Calculated properties

Compound; Symmetry; Case; Theory; Calculated band gap [eV]
Ge6Si5C3; Cm; at 6 GPa; GFN1-xTB (tight binding); 0.00
CaLaIrZn; Amm2, no. 38; -2.25% strain along the [001] axis, no transverse cell relaxation; HSEsol+SOC; 0.00